Computed values

compound, space group, method, result
GaAu2, Fm-3m, PBEsol, softest optical mode frequency at q = 0 (negative if unstable) 94.81 cm^-1
AgBaNaGeS4, I-4, PBEsol, softest optical mode frequency at q = 0 (negative if unstable) 36.31 cm^-1; average high-frequency dielectric constant 5.785; polarization-averaged long-wavelength refractive index 2.405